Simulation summary

- Ba2ScSbO6 (space group Fm-3m, cubic): DFT-r2SCAN hydrogenic donor ionization energy ED 28.28 meV, donor Bohr radius 12.4 Å, total (electronic + ionic) dielectric constant ε0 for screening of a point charge 20.2
- HgCd2Se2S (space group Cmc21, orthorhombic): r2SCAN+rVV10 hydrogenic donor ionization energy ED 6.7 meV, donor Bohr radius 86.9 Å, total (electronic + ionic) dielectric constant ε0 for screening of a point charge 12.4
- Sc2Ga4O9 (space group P-3c1, trigonal): DFT-r2SCAN hydrogenic donor ionization energy ED 25.82 meV, donor Bohr radius 17.0 Å, total (electronic + ionic) dielectric constant ε0 for screening of a point charge 16.2
- chalcopyrite InGaP2 (space group I-42d, tetragonal): DFT-r2SCAN hydrogenic donor ionization energy ED 9.6 meV, donor Bohr radius 61.4 Å, total (electronic + ionic) dielectric constant ε0 for screening of a point charge 12.2
- Hg2CdZnS4 (space group I-42m, tetragonal): DFT-r2SCAN hydrogenic donor ionization energy ED 6.0 meV, donor Bohr radius 78.4 Å, total (electronic + ionic) dielectric constant ε0 for screening of a point charge 15.2
- SrGe6N8 (space group Imm2): DFT-r2SCAN hydrogenic donor ionization energy ED 70.17 meV, donor Bohr radius 6.3 Å, total (electronic + ionic) dielectric constant ε0 for screening of a point charge 17.5
- β-Ga2O3 (space group C2/m): DFT-r2SCAN hydrogenic donor ionization energy ED 36.9 meV, donor Bohr radius 17.8 Å, total (electronic + ionic) dielectric constant ε0 for screening of a point charge 10.9
- BaHfW2O6 (space group Amm2, orthorhombic): DFT-r2SCAN hydrogenic donor ionization energy ED 135.3 meV, donor Bohr radius 5.0 Å, total (electronic + ionic) dielectric constant ε0 for screening of a point charge 10.6